DFT results

CdSc2S4 (space group P-42m), on the lattice of CdAl2S4 by DFT-HSE06 => theoretical minimum direct energy gap 3.245 eV; vs lab value: unstrained CdSc2S4 (spinel, Fd-3m): optical gap 2.3 eV (optical absorption)
spinel CdIn2O4 (space group Fd-3m), +1% uniaxial strain along [001] by vdW-DF-cx => theoretical minimum direct energy gap 0.961 eV
cubic ordered RbHg₀.₅Zn₀.₅F₃ (space group Fm-3m) by BEEF-vdW => theoretical minimum direct energy gap 1.881 eV
HgCd2Te3 (space group Pmn21), on the lattice of PbCd2Te3 by DFT-PBEsol => theoretical minimum direct energy gap 0.743 eV